Calculated properties

Calculations on a Zn atom (neighbours O at 1.91, 1.99, 2.00 and 2.10 Å; nearest metal Zn at 2.84 Å) in amorphous In-Zn oxide (In:Zn = 1:2) (defect-free, quenched sample 4) with LAK ΔSCF on r2SCAN geometries (remark: not checked against measurements; a learned potential made the glass) yield a Zn 2p core-level shift (CLS) from the mean Zn binding energy in the pristine film of 0.10 eV.
Calculations on a Zn atom (with a share of the trapped electrons; neighbours O at 1.91, 2.00 and 2.12 Å; nearest metal Zn at 2.48 Å; 3.45 Å from the defect) at interstitial H (charge -1; as a hydroxyl; nearest metals Zn at 2.4 Å, Ga at 2.4 Å, Zn at 2.5 Å, Zn at 2.6 Å and Ga at 2.6 Å) in amorphous oxide with a metal composition of In:Ga:Zn = 1:3:6 with HSE06 ΔSCF on r2SCAN geometries (remark: not checked against measurements; a learned potential made the glass; metals trap two of the electrons, and in HSE06 such forms are almost never as stable as charge +1; includes a lasting rearrangement of the glass; without the cell's charged background, about 0.2 eV higher per unit of positive charge) yield a Zn 2p core-level shift (CLS) from the mean Zn binding energy in the pristine film of 0.15 eV.
Calculations on a Zn atom (neighbours O at 1.88, 1.92, 1.96 and 2.13 Å; nearest metal In at 3.03 Å) in amorphous oxide with a metal composition of In:Ga:Zn = 2:3:1 (defect-free, melt-quenched sample 4) with r2SCAN ΔSCF (remark: not checked against measurements; a learned potential made the glass) yield a Zn 2p core-level shift (CLS) from the mean Zn binding energy in the pristine film of 0.12 eV.
With r2SCAN ΔSCF, we obtain for a Zn atom (neighbours O at 1.89, 2.00 and 2.00 Å; H at 1.66 Å; nearest metal Zn at 2.79 Å; 1.66 Å from the defect) at two interstitial H from a split H2 (charge 0; as one H on metal and a hydroxyl; the metals nearest to either H are Zn at 1.7 Å, Zn at 1.7 Å, Zn at 2.3 Å, Ga at 2.4 Å and Ga at 2.6 Å) in low-density a-InGaZnO₄ (ρ = 5.53 g/cm³) (remark: not checked against measurements; a learned potential made the glass) a Zn 2p core-level shift (CLS) from the mean Zn binding energy in the pristine film of -0.07 eV.
Calculations on a Zn atom (neighbours O at 1.94, 1.96 and 1.97 Å; H at 1.69 Å; nearest metal Zn at 2.66 Å; 1.69 Å from the defect) at an O vacancy holding two H (charge 0; as two H on metals; the missing O was bonded to 1 In and 3 Zn; nearest metals In at 2.0 Å, Zn at 2.1 Å, Zn at 2.1 Å, Zn at 2.3 Å and In at 3.3 Å) in amorphous In-Zn oxide (In:Zn = 1:3) with LAK ΔSCF on r2SCAN geometries (remark: not checked against measurements; a learned potential made the glass) yield a Zn 2p core-level shift (CLS) from the mean Zn binding energy in the pristine film of -0.37 eV.
Calculations on a Zn atom (neighbours O at 1.95, 1.97, 2.06 and 2.08 Å; nearest metal Ga at 3.05 Å; 3.1 Å from the defect) at an O vacancy (charge +2; the missing O was bonded to 1 In, 1 Ga and 1 Zn; nearest metals Ga at 2.0 Å, Zn at 2.3 Å, In at 2.8 Å, Ga at 3.1 Å and Zn at 3.1 Å) in amorphous In-Ga-Zn oxide (In:Ga:Zn = 1:4:1) with LAK ΔSCF on r2SCAN geometries (remark: not checked against measurements; a learned potential made the glass; includes a lasting rearrangement of the glass; without the cell's charged background, about 0.2 eV higher per unit of positive charge) yield a Zn 2p core-level shift (CLS) from the mean Zn binding energy in the pristine film of 0.49 eV.
Calculations on a Zn atom (neighbours O at 1.93, 1.96, 2.02 and 2.07 Å; nearest metal Zn at 3.00 Å; 3.52 Å from the defect) at interstitial H (charge +1; as a hydroxyl; nearest metals Zn at 2.4 Å, Ga at 2.4 Å, In at 2.4 Å, In at 2.5 Å and Zn at 2.6 Å) in amorphous oxide with a metal composition of In:Ga:Zn = 5:1:3 with HSE06 ΔSCF on r2SCAN geometries (remark: not checked against measurements; a learned potential made the glass; without the cell's charged background, about 0.2 eV higher per unit of positive charge) yield a Zn 2p core-level shift (CLS) from the mean Zn binding energy in the pristine film of 0.22 eV.
With r2SCAN ΔSCF, we obtain for a Zn atom (neighbours O at 1.89, 1.92, 2.04 and 2.06 Å; nearest metal Zn at 2.51 Å; 1.93 Å from the defect) at an O vacancy (charge +2; the missing O was bonded to 1 Ga and 2 Zn; nearest metals Zn at 1.9 Å, Ga at 2.2 Å, Zn at 2.6 Å, Ga at 3.2 Å and Ga at 3.9 Å) in gallium zinc oxide (amorphous, 1 Ga per 2 Zn) (remark: not checked against measurements; a learned potential made the glass; includes a lasting rearrangement of the glass; without the cell's charged background, about 0.2 eV higher per unit of positive charge) a Zn 2p core-level shift (CLS) from the mean Zn binding energy in the pristine film of 0.57 eV.
With HSE06 ΔSCF on r2SCAN geometries, we obtain for a Zn atom (neighbours O at 1.98, 1.98, 2.00 and 2.04 Å; nearest metal In at 3.10 Å; 2.34 Å from the defect) at interstitial H (charge +1; as a hydroxyl; nearest metals Zn at 2.3 Å, Zn at 2.3 Å, In at 2.5 Å, In at 2.6 Å and In at 2.7 Å) in amorphous In-Zn oxide (In:Zn = 5:1) (remark: not checked against measurements; a learned potential made the glass; without the cell's charged background, about 0.2 eV higher per unit of positive charge) a Zn 2p core-level shift (CLS) from the mean Zn binding energy in the pristine film of 0.45 eV.
With HSE06 ΔSCF on r2SCAN geometries, we obtain for a Zn atom (with a share of the trapped electrons; neighbours O at 2.01, 2.07 and 2.16 Å; nearest metal Zn at 2.44 Å; 1.72 Å from the defect) at an O vacancy (charge 0; the missing O was bonded to 4 Zn; nearest metals Zn at 1.5 Å, Zn at 1.7 Å, Zn at 2.4 Å, Zn at 2.9 Å and Zn at 3.0 Å) in amorphous Ga-Zn oxide (Ga:Zn = 1:5) (remark: not checked against measurements; a learned potential made the glass; includes a lasting rearrangement of the glass) a Zn 2p core-level shift (CLS) from the mean Zn binding energy in the pristine film of -0.46 eV.
Calculations on the metal atom (of those within 4 Å) whose 1s level changes most at interstitial H (charge +1) in amorphous oxide with a metal composition of In:Ga:Zn = 3:1:2 with LAK ΔSCF on r2SCAN geometries (remark: not checked against measurements; a learned potential made the glass; without the cell's charged background, about 0.2 eV higher per unit of positive charge; some sites include a lasting rearrangement of the glass) yield a Zn 2p ⟨ΔE_b⟩ over 11 Zn sites (zero at the mean Zn binding energy of the film without defects) of 0.14 eV, a minimum Zn 2p core-level binding-energy shift over 11 Zn sites (relative to the Zn mean in the defect-free film) of -0.53 eV, a Zn 2p core-level binding energy shift relative to the Zn average in the defect-free film (maximum over 11 sites where the atom is Zn) of 0.53 eV, an average Zn 2p binding energy shift of the 7 Zn atoms coordinated by 4 O, with respect to the Zn average in the defect-free film of 0.16 eV and an average Zn 2p binding energy shift of the 4 Zn atoms coordinated by 5 O, with respect to the Zn average in the defect-free film of 0.10 eV.
Calculations on a Zn atom (neighbours O at 1.93, 1.93, 2.05 and 2.25 Å; nearest metal Ga at 3.03 Å; 3.75 Å from the defect) at interstitial H (charge +1; as a hydroxyl; nearest metals Ga at 2.5 Å, Ga at 2.6 Å, Ga at 2.7 Å, Zn at 2.9 Å and Ga at 2.9 Å) in gallium zinc oxide (amorphous, 2 Ga per 1 Zn) with r2SCAN ΔSCF (remark: not checked against measurements; a learned potential made the glass; includes a lasting rearrangement of the glass; without the cell's charged background, about 0.2 eV higher per unit of positive charge) yield a Zn 2p core-level shift (CLS) from the mean Zn binding energy in the pristine film of 0.28 eV.